Simulation summary

S on O's site in alpha-quartz SiO2 in P3221 (charge 0, C1 symmetry) was studied in RPBE at r2SCAN's lattice, where its average distance between the defect S atom and 2 neighboring Si atoms equals 2.081 Å.